Calculated properties

DFT-LDA predicts that ordered Ga0.75Al0.25As [#8] (-3% biaxial strain in the (010) plane) has a distance from Ga to its farthest first-shell neighbor of 2.425 Å and an out-of-plane strain normal to (010) of 2.257 %.